DFT results

HSE06 gives SrZnOTe in Cmc2_1 a computed E_gap of 2.75 eV.

r2SCAN+D3(BJ)-ATM gives Si at the Ge position (Si_Ge) (site 1 of 2) in ordered Zr0.5Ti0.5GeO4 in P2 (site fraction 1/4) a computed max. energy gap near EF of 3.151 eV and a computed highest occupied to lowest unoccupied eigenvalue gap of 3.151 eV.

HISS gives the (001) surface of CuPSe in Pnma (5.4 Å film) (remark: doubtful) a D(E) averaged from about 0.2 eV below to about 0.2 eV above EF of 0.280 states/eV per atom.

AM05 gives Zn at the Al position (Zn_Al) in intermetallic MoRu3Al2 in P4/mmm (site fraction 1/8) a D(E) averaged from about 0.4 eV below to about 0.4 eV above EF of 0.684 states/eV per atom.